Simulation summary

SnSi3 in P-3m1, P substituting for Si (next to 4 Si), 1 in 24 / HSEsol (remark: doubtful) / total spin moment per cell 0.497 μ_B / maximum local spin moment 0.014 μ_B
D019 Mg0.25Cd0.75(0001) surface in #194, 7.5 Å thick film / DFT-PBE / DOS near EF (about ±0.2 eV) 0.474 states/eV per atom
Ta2NbN3 in #187, S substituting for N (next to 3 Nb and 3 Ta), 1 out of 12 / DFT-PBEsol (remark: doubtful: it includes the strain energy of another functional's geometry) / substitution energy 2.51 eV
Li2AgGe in Fm-3m / DFT-PBEsol / a-axis lattice constant 6.178 angstrom / density ρ 5.474 g/cc / mean NN distance 2.675 angstrom / separation of the closest pair of atoms 2.675 angstrom
ordered Ge0.5Si0.5O2(010) surface in #65, 6.2 Å thick film / DFT-PBEsol (remark: doubtful: it includes the strain energy of another functional's geometry) / surface energy 0.97 J/m^2
FeMoSi2(001) surface in #4, 14.0 Å thick film / DFT-PBEsol / surface energy 2.69 J/m^2
ordered Sc0.5In0.5N(10-10) surface in #166, 4.7 Å thick film / DFT-PBEsol / surface energy 2.47 J/m^2
Mg2CdCuZn4O8 in #6 / DFT (LDA) / maximum local spin moment 0.521 μ_B / E_mix (ref. MgCdZn2O4 and MgCuZn2O4, both Pm) -1.211 meV atom⁻¹
ordered Ti0.5Hf0.5O2 in #51, neutral Hf vacancy defect, supercell of 24 atoms / DFT-PBE / total spin moment per cell 2 μ_B / maximum local spin moment 0.385 μ_B
MgCd3S2Se2(010) surface in #8, 6.3 Å thick film / DFT-PBEsol / electron affinity (EA) 3.96 eV
α-PbF2 in Pnma, (010) surface, 5.8 Å film / RPBE / electron affinity (EA) 1.56 eV
Al3P2As(010) surface in #44, 5.9 Å thick film / DFT-PBE / surface energy 0.93 J/m^2